First-principles data

When a surface Hf atom (bonded to 6 O, and to As of the adsorbate; 1.1 Å below the adsorbate-free surface's top heavy atom) beside intact adsorbed AsH3 on clean m-HfO₂(1̄11) (surface concentration Γ = 0.76 nm⁻²) is calculated with HSE06 ΔSCF on r2SCAN+rVV10 geometries (remark: its lab check passed, but had no case like this; its calibration, in a metal, may not carry over; less sure for a transition metal in a compound), the BE(Hf 4f7/2) relative to E_vac of the surface prior to adsorption (single-line experimental calibration) is 21.75 eV.